SrLaIn6 (Pmm2) was studied in DFT-r2SCAN, where its average net Bader charge per Sr atom equals 1.32 e, its average net Bader charge per La atom equals 1.33 e and its average net Bader charge per In atom equals -0.44 e. Within DFT-r2SCAN, LaMgPt4Al2 (R-3m) is found to have an average net Bader charge per La atom of 1.67 e, an average net Bader charge per Mg atom of 1.63 e, an average net Bader charge per Pt atom of -1.83 e and an average net Bader charge per Al atom of 2.02 e. C6H3ClN2O5 (P2_1) was studied in r2SCAN+rVV10, where its average net Bader charge per C atom equals 0.28 e, its average net Bader charge per H atom equals 0.33 e, its average net Bader charge per O atom equals -0.63 e, its average net Bader charge per N atom equals 0.34 e and its average net Bader charge per Cl atom equals -0.20 e. Mg6CoIn2 (P-62m) was studied in DFT-r2SCAN, where its average net Bader charge per Mg atom equals 1.41 e, its average net Bader charge per Co atom equals -4.00 e and its average net Bader charge per In atom equals -2.22 e. CsKSnF4 (I4mm) was studied in r2SCAN+rVV10, where its average net Bader charge per Cs atom equals 0.89 e, its average net Bader charge per K atom equals 0.89 e, its average net Bader charge per Sn atom equals 1.57 e and its average net Bader charge per F atom equals -0.84 e. Within DFT-r2SCAN, V4Mo3Mn (P4/mmm) is found to have an average net Bader charge per V atom of 0.63 e, an average net Bader charge per Mo atom of -0.67 e and an average net Bader charge per Mn atom of -0.49 e. Within DFT-r2SCAN, L12 Ti3Hg is found to have an average net Bader charge per Ti atom of 0.73 e and an average net Bader charge per Hg atom of -2.19 e. NbWMo2 (P4/mmm) was studied in DFT-r2SCAN, where its average net Bader charge per Nb atom equals 0.72 e, its average net Bader charge per W atom equals -0.27 e and its average net Bader charge per Mo atom equals -0.23 e. Within DFT-r2SCAN, Hf2PdH2 (I4/mmm) is found to have an average net Bader charge per Hf atom of 1.60 e, an average net Bader charge per Pd atom of -1.67 e and an average net Bader charge per H atom of -0.76 e. Within DFT-r2SCAN, Mg3MoN4 (C2/m) is found to have an average net Bader charge per Mg atom of 1.72 e, an average net Bader charge per Mo atom of 2.26 e and an average net Bader charge per N atom of -1.85 e. Cu2Cd(SeO3)2Cl2 (C2/c) was studied in r2SCAN+U, where its average net Bader charge per Cu atom equals 1.27 e, its average net Bader charge per Cd atom equals 1.30 e, its average net Bader charge per Se atom equals 2.11 e, its average net Bader charge per Cl atom equals -0.65 e and its average net Bader charge per O atom equals -1.13 e. Within DFT-r2SCAN, BaPt4Sn12 (Im-3) is found to have an average net Bader charge per Ba atom of 1.24 e, an average net Bader charge per Pt atom of -1.23 e and an average net Bader charge per Sn atom of 0.31 e. Within r2SCAN+rVV10, C8H2Cl5N (P2_1/m) is found to have an average net Bader charge per C atom of 0.22 e, an average net Bader charge per H atom of 0.12 e, an average net Bader charge per N atom of -1.10 e and an average net Bader charge per Cl atom of -0.18 e. Y2Ag2In (P4/mbm) was studied in DFT-r2SCAN, where its average net Bader charge per Y atom equals 1.66 e, its average net Bader charge per Ag atom equals -1.32 e and its average net Bader charge per In atom equals -0.68 e. Within r2SCAN+rVV10, AgRuH2Cl8 (P-1) is found to have an average net Bader charge per Ag atom of 0.71 e, an average net Bader charge per Ru atom of 1.53 e, an average net Bader charge per H atom of 0.39 e and an average net Bader charge per Cl atom of -0.38 e. LiRh3 (Imm2) was studied in DFT-r2SCAN, where its average net Bader charge per Li atom equals 0.85 e and its average net Bader charge per Rh atom equals -0.28 e. Os2MnAl (Fm-3m) was studied in DFT-r2SCAN, where its average net Bader charge per Os atom equals -1.52 e, its average net Bader charge per Mn atom equals 0.82 e and its average net Bader charge per Al atom equals 2.21 e. Within r2SCAN+U+rVV10, K3InCr2Cl9 (P-3m1) is found to have an average net Bader charge per K atom of 0.90 e, an average net Bader charge per In atom of 1.39 e, an average net Bader charge per Cr atom of 1.34 e and an average net Bader charge per Cl atom of -0.75 e. RbPbPdF6 (Imma) was studied in DFT-r2SCAN, where its average net Bader charge per Rb atom equals 0.93 e, its average net Bader charge per Pb atom equals 1.62 e, its average net Bader charge per Pd atom equals 1.59 e and its average net Bader charge per F atom equals -0.69 e. Hf2Fe2Co5 (Fmmm) was studied in DFT-r2SCAN, where its average net Bader charge per Hf atom equals 1.57 e, its average net Bader charge per Fe atom equals -0.22 e and its average net Bader charge per Co atom equals -0.54 e. Within DFT-r2SCAN, ScZr2Pd9 (P4/mmm) is found to have an average net Bader charge per Sc atom of 1.66 e, an average net Bader charge per Zr atom of 1.81 e and an average net Bader charge per Pd atom of -0.59 e. Within DFT-r2SCAN, Rh5PtGa4 (P4/mmm) is found to have an average net Bader charge per Rh atom of -0.51 e, an average net Bader charge per Pt atom of -0.26 e and an average net Bader charge per Ga atom of 0.70 e. Ag2CoAlF7 (P-1) was studied in r2SCAN+U, where its average net Bader charge per Ag atom equals 0.81 e, its average net Bader charge per Co atom equals 1.57 e, its average net Bader charge per Al atom equals 2.64 e and its average net Bader charge per F atom equals -0.83 e. Within r2SCAN+rVV10, Bi2In2Se5 (P-3m1) is found to have an average net Bader charge per Bi atom of 1.07 e, an average net Bader charge per In atom of 0.92 e and an average net Bader charge per Se atom of -0.80 e. thallium tetrafluoroaluminate (C2/c) was studied in DFT-r2SCAN, where its average net Bader charge per Tl atom equals 0.89 e, its average net Bader charge per Al atom equals 2.65 e and its average net Bader charge per F atom equals -0.88 e. Within DFT-r2SCAN, Mo3P2 (Pnma) is found to have an average net Bader charge per Mo atom of 0.67 e and an average net Bader charge per P atom of -1.00 e. LiAgS4O14 (P-1) was studied in DFT-r2SCAN, where its average net Bader charge per Li atom equals 0.93 e, its average net Bader charge per Ag atom equals 1.30 e, its average net Bader charge per S atom equals 3.97 e and its average net Bader charge per O atom equals -1.29 e. Within DFT-r2SCAN, Y3Ni2Cu9 (Immm) is found to have an average net Bader charge per Y atom of 1.70 e, an average net Bader charge per Ni atom of -0.43 e and an average net Bader charge per Cu atom of -0.47 e. SrCuGe2 (Cmcm) was studied in DFT-r2SCAN, where its average net Bader charge per Sr atom equals 1.38 e, its average net Bader charge per Cu atom equals -0.27 e and its average net Bader charge per Ge atom equals -0.55 e. Within DFT-r2SCAN, BaSr2Au9 (R-3m) is found to have an average net Bader charge per Ba atom of 1.38 e, an average net Bader charge per Sr atom of 1.41 e and an average net Bader charge per Au atom of -0.47 e. Within r2SCAN+rVV10, Mg4MnTe4Se (I-4) is found to have an average net Bader charge per Mg atom of 1.62 e, an average net Bader charge per Mn atom of 0.99 e, an average net Bader charge per Te atom of -1.45 e and an average net Bader charge per Se atom of -1.67 e. Within DFT-r2SCAN, Pr5As2O10Cl (C2/m) is found to have an average net Bader charge per Pr atom of 2.23 e, an average net Bader charge per As atom of 1.71 e, an average net Bader charge per O atom of -1.38 e and an average net Bader charge per Cl atom of -0.82 e.